DFT results

formula & symmetry & system & expt. & method & calculated band gap E$_g$ [eV] \\
\hline
BaScNi$_2$Si$_2$ & #99 & - & - & DFT (PBEsol) & 0.00 \\
MgInBr2Cl & P4/mmm & +3% uniaxial strain along [110] & - & DFT (PBEsol) & 2.56 \\
K$_2$InF$_5$ & #123 & - & - & DFT (PBEsol) & 4.75 \\
Cr$_2$Mn$_3$Al & #123 & biaxially strained by -1.5% in the (001) plane & - & DFT (PBEsol) & 0.00 \\
cubic titanium trialuminide & - & (001) plane strained biaxially by +1%, remaining dimensions unchanged & unstrained TiAl3 (phase not stated): band gap = 0 eV (metallic, no gap) & HSE03 & 0.00 \\
lead(II) metasilicate & #221 & biaxially strained by -4.5% in the (001) plane & - & LC-ωPBE & 7.88 \\
2H-barium nickel trioxide & #194 & biaxially strained by +0.75% in the (10$\bar{1}$0) plane & - & hybrid DFT (HSE06) & 3.16 \\
MgZnSe$_2$ & #156 & -2% strain applied along the [0001] axis & - & hybrid DFT (HSE06) & 2.72 \\
MgCuZn & Imma & - & - & mBEEF & 0.00 \\
AgHg$_2$InS$_4$ & #121 & - & - & HSE12s & 1.01 \\
Ba2CaSe3 & P-3m1 & - & - & DFT-LDA & 1.54 \\
MgCd$_2$Zn$_3$Se$_6$ & #156 & - & - & DFT (r2SCAN) & 1.41 \\
AgZnVO$_4$ & #82 & biaxially strained by -0.8% in the (100) plane & - & TASK & 2.84 \\
MoPt2Au2 & P-3m1 & +2% uniaxial strain along [1-100], other dimensions held & - & SCAN & 0.00 \\
CdGaSbTe & #160 & biaxially strained by +0.75% in the (0001) plane & - & optB88-vdW & 0.00 \\
Pb$_5$STe$_4$ & #160 & - & - & PBEsol+U & 0.56 \\
CdZn$_5$S$_4$Se$_2$ & #156 & fixed MgZn$_5$S$_4$Se$_2$ cell & - & r²SCAN+rVV10 & 1.34 \\
B$_5$N$_4$P & #82 & +2.4% strain applied along the [001] axis & - & DFT (PBEsol) & 2.77 \\
PtPd5 & P-6m2 & on the lattice of PtAg5 & - & DFT-LDA & 0.00 \\
IrCu$_3$ & #221 & - & - & hybrid DFT (HSE06) & 0.00 \\
LaYSe$_3$ & #43 & - & - & LDA (VWN) & 1.57 \\
In$_4$NPAs$_2$ & #160 & +2% strain applied along the [1$\bar{1}$00] axis & - & HISS & 0.00 \\
Al4NiZn3 & P4/mmm & - & - & DFT (PBEsol) & 0.00 \\
27R-carborundum & - & biaxially strained by -0.8% in the (0001) plane & unstrained SiC (6H, P63mc): band gap = 3.02 eV & TASK & 2.68 \\